Q: What does rigid-ion Morse (force field) give for Ba3 O9 Sn1 Ti2 (Cmmm)?
A: The Hill-averaged shear modulus G_H is 89.31 GPa, the E_VRH is 225.8 GPa, the Hill-averaged Poisson ratio is 0.264, the longitudinal sound speed in the polycrystalline material is 6.572 km/s, the polycrystalline transverse sound velocity is 3.721 km/s and the Θ_D (elastic) is 521.0 K.

Q: What does Stillinger-Weber (force field) give for Zn2SSe (P-4m2)?
A: The Hill-averaged shear modulus G_H is 35.23 GPa, the E_VRH is 92.72 GPa, the c11 is 121.8 GPa, the c12 is 54.97 GPa, the c13 is 69.41 GPa and the c33 is 127.7 GPa.

Q: What does PET-MAD-S 1.6 (machine-learned potential) give for S1 Se1 V2 (C2/m)?
A: The Hill-averaged shear modulus G_H is 84.07 GPa and the E_VRH is 207.6 GPa.

Q: What does SevenNet-0 (machine-learned potential) give for Ge1 La1 O8 Si1 Ta1 (I4̄m2)?
A: The Hill-averaged shear modulus G_H is 30.60 GPa, the E_VRH is 86.37 GPa, the c11 is 262.7 GPa, the c12 is 71.70 GPa, the c13 is 110.0 GPa and the c33 is 392.4 GPa.

Q: What does DFT (PBE) give for K2Ca2AsBi (P4mm)?
A: The Hill-averaged shear modulus G_H is 9.63 GPa, the E_VRH is 24.66 GPa, the c11 is 38.91 GPa, the c12 is 3.69 GPa and the c13 is 13.15 GPa.

Task: estimate the MACE-MPA-0 (machine-learned potential) result for TaNbN2 (P-6m2).
Answer: Hill-averaged shear modulus G_H 174.5 GPa, E_VRH 457.5 GPa, c11 672.0 GPa, c12 279.0 GPa, c13 233.7 GPa and c33 801.4 GPa

Q: What does SevenNet-l3i5 (machine-learned potential) give for Mn1 O4 Ti1 (Cmmm)?
A: The Hill-averaged shear modulus G_H is 87.68 GPa and the E_VRH is 231.7 GPa.

Task: estimate the PET-OMat-S (machine-learned potential) result for Al1 Co1 Ni1 Ta1 (P4mm).
Answer: Hill-averaged shear modulus G_H 83.98 GPa, E_VRH 219.1 GPa, c11 275.0 GPa, c12 146.6 GPa, c13 144.2 GPa and c33 264.1 GPa